Simulation summary

GW (G₀W₀@HSE06) gives Li2SiS3 (space group Cmc21) (at 6 GPa) a computed band gap Eg of 5.12 eV.
MACE-MPA-0 (machine-learned potential) gives TaTi3C (space group Pm-3m) a mean atomic volume of 14.7 Å³ per atom.
MACE-MPA-0 (machine-learned potential) predicts that AlB2-type niobium diboride (space group P6/mmm) has a wavenumber of the lowest-lying optical phonon at the Brillouin zone centre (negative if imaginary) of 354.4 cm^-1.
r²SCAN predicts that RhCaSi3 (space group I4mm) has a mean atomic volume of 17.1 Å³ per atom.
r²SCAN+rVV10 predicts that zirconium ditelluride (space group R-3m) (+2.4% uniaxial strain parallel to [11-20]) has a mean density of states in a window of roughly ±0.2 eV centred on EF of 0.190 states/eV per atom and an average vF of 4.130 10⁵ m/s.
LDA gives MoZrTa2C4 (space group Pmmm) a mean density of states in a window of roughly ±0.2 eV centred on EF of 0.361 states/eV per atom.
HSE12s+SOC gives Ti3WPd2 (space group Cmmm) a mean atomic volume of 15.5 Å³ per atom.
r²SCAN gives ordered Mg0.25Hg0.75S0.75Te0.25 (space group Pmn2_1) (constrained to the CdHg3S3Te lattice) an average nearest-neighbour interatomic distance of 2.564 Å and an average distance from the Mg site to its 4 nearest neighbors of 2.566 Å.
PET-OMat-S (machine-learned potential) gives ordered CdS0.2Te0.8 (space group I-4) (strained +1.12% in shear between [001] and [110]) a wavenumber of the lowest-lying optical phonon at the Brillouin zone centre (negative if imaginary) of 40.55 cm^-1.
HSE06 predicts that Sn2PbZnP3Sb (space group P1) (+1% (100) biaxial strain, out-of-plane dimension fixed) has a computed band gap Eg of 0.43 eV.
r²SCAN predicts that CuPdScY (space group F-43m) has a computed band gap Eg of 0.00 eV.
r²SCAN predicts that AgMgBr3 (space group R-3) has a reciprocal of the direction-averaged inverse hole effective mass of 1.303 m0.